In₄Ag₅ [No. 2], neutral Ag antisite on the In site (next to 9 Ag and 3 In), supercell of 36 atoms / r2SCAN / average outward relaxation of the first-neighbor shell around the defect: -0.067 Å / maximum atomic displacement in the host lattice: 0.310 Å
Sn₂Ge₂S₃Se₅ [No. 156], neutral S antisite on the Sn site (next to 3 S and 3 Se), supercell of 36 atoms / r2SCAN+D3(BJ) / average outward relaxation of the first-neighbor shell around the defect: -0.073 Å / maximum atomic displacement in the host lattice: 0.152 Å